When Pca21 Sr:ZrO2 (6.25% Sr on the cation sublattice, 3.12% compensating V_O on the O sublattice, dopants filling adjacent (001) cation planes in sequence) (no external stress, supercell composition Zr30Sr2O62) is calculated with HSE06, the tr(ε^S)/3 (static, relative) is 26.9, the static relative permittivity ε_r along the long axis a at constant strain is 22.7, the clamped static relative permittivity along b is 27.3 and the static k value along the polar c axis at fixed strain is 30.9.

When the reaction HfCpCl3 → Hf(C5H5)Cl2* + Cl* (HfCpCl3 = trichloro(cyclopentadienyl)hafnium) at a full inhibitor layer of acetic acid (bound by AcOH → C2H3O2* + ½ H2; 7.6 per nm²), less one molecule per cell, on Ru(0001) (clean surface) (in-plane cell area 1.57 nm², pressure of the gas 10 Pa) is calculated with transition-state theory on r2SCAN+rVV10 (remark: not checked against measurements; from a constrained structure, not a true saddle; the final products' energy is unknown; the inhibitors move aside, over an unknown barrier; with estimated vibrations), the log10 of net reaction events per site per second at 150 °C, disregarding competing reactions is -30.0, the log10 of net reaction events per site per second at 250 °C, disregarding competing reactions is -24.7 and the log10 of net reaction events per site per second at 350 °C, disregarding competing reactions is -21.0.

When a lone H ad-atom on Co(0001) is calculated with RPBE, the nearest-neighbour distance to Co at the preferred adsorption site is 1.75 angstrom, the height above the topmost atom of the clean surface at the most stable adsorption site is 0.99 angstrom, the Bader charge at the lowest-energy site is -0.34 e, the unsigned Hirshfeld spin moment of the adatom in its ground-state adsorption site is 0.01 μ_B and the relative energy of the hcp site with respect to the fcc site is 0.024 eV.

When the reaction [C5H7O2]* + Ru(PhEt)(Et-chd) → [C5H7O2]Ru(PhEt)* + Et-chd (Ru(PhEt)(Et-chd) = (1-ethyl-1,4-cyclohexadiene)(ethylbenzene)ruthenium) at a full inhibitor layer of acetylacetone (enol) (bound by Hacac → C5H7O2* + ½ H2; 3.4 per nm²) on clean TiN(100) (in-plane cell area 1.78 nm², pressure of the gas 10 Pa) is calculated with transition-state theory on optB88-vdW//r2SCAN+rVV10 (remark: not checked against measurements; from a constrained structure, not a true saddle; the final products' energy is unknown; with estimated vibrations), the log10 of net reaction events per site per second at 150 °C, disregarding competing reactions is -53.5, the log10 of net reaction events per site per second at 250 °C, disregarding competing reactions is -43.5 and the log10 of net reaction events per site per second at 350 °C, disregarding competing reactions is -36.7.